DFT results

Task: estimate the r2SCAN result for Pd4GeSi in Pnma.
Answer: Si 3p orbital occupancy per atom 2.7 and occupied Si 3p band center relative to the Fermi level -4.68 eV

Q: What does r2SCAN+rVV10 shifted to the HSE06 gap give for BiAsSe3 in R3m?
A: The n_o(589 nm) is 6.64 and the c-axis refractive index at 589 nm is 5.65.